Calculated properties

Within r2SCAN+rVV10, La4P2TeS in P2/m is found to have a single-crystal elastic constant C46 of 24.0 GPa. Within r2SCAN meta-GGA, Sc$_{5}$Hf$_{2}$Zr$_{5}$ in P$\bar{1}$ is found to have a density of states at the Fermi level with spin-orbit coupling of 1.15 per eV per atom and a binding energy per atom relative to free atoms (SOC included) of 4.96 eV per atom.